Calculated properties

- isolated neutral Si–Au diatomic system, lowest potential curve found, separated-atom asymptote set to zero: scalar-relativistic Hartree-Fock (remark: not checked against measurements) energy relative to the separated atoms at R = 0.25 Å 10302.4 eV, energy relative to the separated atoms at R = 0.3 Å 6600.0 eV, energy relative to the separated atoms at R = 0.35 Å 4444.7 eV, energy relative to the separated atoms at R = 0.4 Å 3098.0 eV, energy relative to the separated atoms at R = 0.45 Å 2204.1 eV, energy relative to the separated atoms at R = 0.5 Å 1596.1 eV
- W at the (10-11)[1-210] symmetric tilt grain boundary in hcp Ru, most stable site, one solute atom per 0.66 nm²: DFT (r2SCAN) r_min(W–Ru) measured from the solute 2.63 angstrom, Q_Bader(W solute) 0.89 e, Voronoi volume of the W solute 14.3 Å3
- Cl-terminated Si(111), reaction GeCl2(g) + Cl* → GeCl3* (insertion in a surface bond) at a surface Si atom, cell area 1.15 nm²: HSE06-D3(BJ)//r2SCAN+rVV10 with a ωB97M-V cluster correction (remark: not checked against measurements) activation energy from the adsorbed state 1.71 eV, transition state energy ETS referenced to the non-interacting reactants 1.34 eV, reverse activation energy 0.76 eV, effective barrier (largest climb from any state to a later one along the reaction path) 1.71 eV
- tetragonal platinum mercury phosphide (Pt5HgP) (space group No. 123), relaxed using the r2SCAN functional: HSE06 + Boltzmann transport with a constant mean free path (remark: the same calculation in r2SCAN missed its lab check; a component's sign depends on the scattering that is assumed) initial slope dρ_H/dB of the ordinary Hall resistivity for B ∥ a at 295 K (negative if electron-like) 3.32 ×10⁻¹⁰ m³/C, initial slope dρ_H/dB of the ordinary Hall resistivity at 295 K for B ∥ c (negative if electron-like) 2.74 ×10⁻¹⁰ m³/C, ordinary RH at 295 K (low-field limit, directional average, negative if electron-like) 3.13 ×10⁻¹⁰ m³/C
- Al(CH3)ClF* ⟶ Al(CH3)F* + Cl* at the Al-terminated (110) facet of γ-phase TiAl: harmonic transition-state theory on optB88-vdW//rev-vdW-DF2 (remark: the same calculation in rev-vdW-DF2 missed its lab check on barriers) log10 kf(200 °C) in s⁻¹ 10.1, log10 kf(300 °C) in s⁻¹ 10.5, log10 kf(400 °C) in s⁻¹ 10.9, 300 °C reverse rate constant per site at unit coverages, log10(k/s⁻¹) 12.1, log10 of the reactive sticking probability at 300 °C 0.0
- gaseous RuCp(CO)⁻, triplet, anion of: carbonyl(cyclopentadienyl)ruthenium: r2SCAN-D4//ωB97X-D3(BJ) (remark: the singlet is spin-contaminated, so the true gap is probably about twice this) electronic energy difference (singlet minus triplet) 0.16 eV
- an isolated pair of neutral Sc and Ir atoms, lowest electronic state found, head-on collision, by centre-of-mass energy: scalar-relativistic LDA (remark: not checked against measurements; lacks spin-orbit coupling, which matters here) turning-point distance for a collision energy of 1 eV 1.504 angstrom, turning-point distance for a collision energy of 3 eV 1.472 angstrom, turning-point distance for a collision energy of 10 eV 1.390 angstrom, turning-point distance for a collision energy of 30 eV 1.254 angstrom, turning-point distance for a collision energy of 100 eV 1.048 angstrom
- monoclinic indium gallium zinc oxide (InGaZnO4) (space group No. 10), Al-N pair (Al(Ga)–N(O)), Ga and Zn ordered in rows, charge +2, C1 but nearly Cs symmetry, local vibrational mode: the 2nd highest of 4 found about its light atoms: RPBE at r2SCAN's lattice (remark: its lab check passed, but had no case like this; the defect has a further local mode, which wasn't calculated) ν_harm 798 cm⁻¹
- cubic intermetallic RhAl (space group No. 221), randomly distributed Cu_Al substitutional defects, Al-site fraction 12%, overall site fraction 6.1/100: DFT (PBEsol) typical spacing from one copper atom to the closest other copper atom 3.35 angstrom, typical shortest Cu–Al distance for each Cu atom 2.92 angstrom, typical shortest Cu–Rh distance for each Cu atom 2.57 angstrom, typical spacing from one aluminum atom to the closest other aluminum atom 2.96 angstrom, typical shortest Al–Rh distance for each Al atom 2.53 angstrom, typical spacing from one rhodium atom to the closest other rhodium atom 2.94 angstrom
- wurtzite AlN doped with 33.3% In on the cation sites, film orientation (0001), +1% biaxial strain, single quasi-random Al32In16N48 supercell, lowest unconstrained path located for switching 48 formula units: HSE06 on r2SCAN+rVV10 geometries (remark: not checked against measurements) polarization switching barrier 82.2 meV per formula unit
- Zr interstitial in a-Ti42C17N41, atom relaxed after insertion at the largest voids, unweighted mean over sites: PBEsol on r2SCAN geometries (remark: the same calculation in r2SCAN missed its lab check; a learned potential made the glass; other atoms move most in some hops; single hops understate the barrier to diffusion) activation energy of the lowest-barrier elementary jump 1.44 eV, saddle-point solution energy of the lowest-barrier hop vs. bulk Zr -1.08 eV
- HfF4 (amorphous), reaction Hf* + 4 F* + 3 SiCl4(g) → Hf vacancy + HfFCl3(g) + 3 SiFCl3(g) at a top Hf atom (originally bonded to 6 F), 1.39 nm² supercell: RPBE//r2SCAN+rVV10 (remark: r2SCAN+rVV10 missed its lab check on which materials etch; one site of one small amorphous model) ΔE_rxn per atom removed (overall reaction) -0.01 eV
- H-covered GaN(0001), reaction GaCH3(g) + H* → GaH(CH3)* (insertion in a surface bond) at a surface Ga atom, H on three top atoms in four, 1.05 nm² cell: r2SCAN+rVV10 (remark: not checked against measurements; other bonds change too) reverse activation energy 1.32 eV
- gaseous COCl2⁻, doublet, anion of: carbonyl chloride: ωB97X-D3(BJ) C–O interatomic distance 1.156 angstrom, distance between the central C atom and a coordinating Cl atom 2.161 angstrom, angle Cl-C-Cl 112 deg, Cl-C-O bond angle 118 deg
- initially clean TiN(100) with 2.8 O atoms added per nm², recoil ejection of O from the surface, 0.71 nm² slab at 0 K, outermost O launched along the outward normal, 1 bond to substrate Ti: PBEsol on r2SCAN geometries (remark: not checked against measurements) frozen-geometry removal energy E_rem of neutral O 7.71 eV
- Pca2_1 ZrO2 (111) slab in vacuum (5 cation layers), c-axis polarization, per 46 Å² cell: 2 extra OH⁻ on the positive side, 2 extra H⁺ on the negative side: r2SCAN+rVV10 (remark: not checked against measurements; includes the effect of the field from its faces' net charge) surface excess energy per unit area relative to the parent crystal and gaseous H2O at 0 K, averaged over both sides 0.867 J m-2, energy with respect to the bulk monoclinic (P21/c) phase and isolated H2O at 0 K 282.5 meV per cation, energy of reaction of the pristine film with H2O, per charge pair formed on its faces (negative if exothermic) -2.060 eV